Computed values

[r2SCAN] amorphous InZnO_x (In/Zn = 1/2), Zn atom (bonded to 4 O; 3.41 Å from the defect) at interstitial H (charge -1; as a hydroxyl; nearest metals Zn at 2.2 Å, Zn at 2.5 Å, Zn at 2.6 Å, In at 2.8 Å and In at 2.9 Å) (remark: such values missed their lab check; a learned potential made the glass; it may ionize in a larger cell; metals trap two of the electrons, and in HSE06 such forms are almost never as stable as charge +1): ⁶⁷Zn quadrupolar coupling constant C_Q = 27.9 MHz, asymmetry ηQ of the quadrupole coupling tensor = 0.41
[HSE06 on r²SCAN geometries] amorphous Ga-Zn oxide (Ga:Zn = 1:5), Zn atom (bonded to 4 O at 1.90 to 2.03 Å), defect-free, quenched sample 5 (remark: such values missed their lab check; a learned potential made the glass; the sign means little, as η is near 1): ⁶⁷Zn quadrupolar coupling constant C_Q = -18.1 MHz